First-principles data

Compound & Symmetry & Case & Method & Remark & Minimum stable charge state [e] \\
\hline
orthorhombic Si$_2$CN$_4$ & Aea2 & indium-on-carbon substitution (InC) & hybrid DFT (HSE06) & the carriers may be the host's own; a charge may not be stable; a further charge may be stable; not checked against measurements & -3 \\
rhombohedral Bi$_3$SbTe$_6$ & R$\bar{3}$m & carbon interstitial defect (C$_{i}$), ordered alloy & r²SCAN+rVV10 with HSE06 band edges & a lower state may be missing; a further charge may be stable; this method missed its lab check & -2 \\